{"compound": "β-Si3N4 (0001) with surface densities of 6.0 nm⁻² for OH and 6.0 nm⁻² for NH", "system": "Cl atom (bonded to B; accepting 2 H bonds from O) of intact adsorbed BCl3, coverage 0.67 per nm²", "method": "r2SCAN ΔSCF on r2SCAN+rVV10 geometries", "remark": "its lab check passed, but had no case like this; the surface is metastable, as it has a lower form; a bond of the surface opens", "Cl 2p3/2 core ionization energy (relative to the vacuum level of the surface with no adsorbate, calibrated using one experimental peak) [eV]": 204.28}
{"compound": "GaN", "system": "In_Ga–N_i center, net spin 2 μB at charge +1 and 1 μB at charge 0, in a metastable form at charge 0", "method": "DD-r2SCAN", "remark": "the pair isn't bound at some charges; such values missed their lab check", "photoluminescence linewidth at 0 K for recombination of a valence-band hole with the defect in charge state 0 [eV]": 0.47}